## NaMg2AlSe4 (I-42m)
HSE06 results
calculated band-gap energy: 3.57 eV

## kesterite SnZnAgCuS$_{4}$
PBEsol results
volume per atom: 20.8 Å3/atom

## CuNiScMg (#216)
PET-OMat-S (machine-learned potential) results
remark: without LO-TO splitting
highest optical phonon frequency at Γ: 282 cm^-1

## AlAu$_{2}$ (010) (#36), 17.7 Å thick film
HISS results
density of states within about 0.2 eV of the Fermi energy: 0.247 states/eV per atom

## CoCr$_{2}$YC (#123)
r2SCAN results
remark: doubtful: the cell isn't fully relaxed
density of states within about 0.4 eV of the Fermi energy: 0.689 states/eV per atom
spin polarisation near the Fermi level: -43.38 %
largest atomic spin magnetic moment: 2.326 μB

## SnPbSe$_{2}$ (#166)
r2SCAN results
volume per atom: 28.4 Å3/atom

## vanadium (#229)
LDA+SOC results
density of states within about 0.4 eV of the Fermi energy: 1.529 states/eV per atom

## AlIn$_{4}$P$_{2}$Sb$_{3}$ (010) (#8), 4.4 Å thick film
HSE06 results
conduction band minimum below the vacuum level: 3.45 eV

## Mg2Cd4Se3Te3 (Cm), neutral Se vacancy (site 2 of 3), 36-atom cell, from the pure elements
r2SCAN results
defect formation energy: 3.62 eV

## Sn$_{4}$CdTe$_{5}$ (110) (#79), 20.9 Å thick film
HSE06 results
ionisation energy: 4.46 eV

## Al$_{2}$Pd$_{5}$La (#139), neutral lanthanum vacancy, cell size N$_{atoms}$ = 32
r²SCAN+D3(BJ)-ATM+SOC results
density of states within about 0.4 eV of the Fermi energy: 0.330 states/eV per atom

## Nb2Si (I4/mcm), (100) surface, 6.1 Å film
HSE06 results
remark: doubtful: it includes the strain energy of another functional's geometry
surface energy σ: 3.28 J/m2

## tungsten dinitride (10$\bar{1}$1) (#181), 7.9 Å thick film
HSE06 results
calculated minimum direct band gap: 1.294 eV

## In$_{2}$Hf (#123), neutral interstitial carbon atom, cell size N$_{atoms}$ = 24
r2SCAN results
density of states within about 0.4 eV of the Fermi energy: 0.560 states/eV per atom

## iridium, cobalt substitutional, 12.5% Co doping
PBEsol results
unit-cell parameter a: 3.794 Å
average distance from the dopant site to its 12 nearest neighbors: 2.683 Å
ΔV/V (per-atom volumes): -2.805 %

## Pt$_{8}$Sc$_{4}$YLa$_{3}$ (#139)
PBEsol results
density of states within about 0.4 eV of the Fermi energy: 0.739 states/eV per atom